{"compound": "clean Mo(110) vs. amorphous SiO₂ with 4.1 OH/nm²", "system": "initial uptake of isopropoxodimethylaluminium with no inhibitor, partial pressure of the precursor: 10 Pa", "method": "transition-state theory on optB88-vdW//r2SCAN+rVV10 (no better than guessing on published processes)", "remark": "r2SCAN+rVV10 missed its lab check on sticking probabilities; first steps on ideal surfaces, not a film's selectivity; one patch of a glass that a learned potential made; the reference surface relaxed to a lower form; the slab has a lower form; this approach missed its lab check on selectivity; uptake on Mo(110) may be too high; uptake on SiO2 may be too high", "log10 of the Mo(110)/SiO₂ uptake rate ratio at 150 °C": 0.0, "log10 of the Mo(110)/SiO₂ uptake rate ratio at 250 °C": 0.0, "log10 of the Mo(110)/SiO₂ uptake rate ratio at 350 °C": 0.0}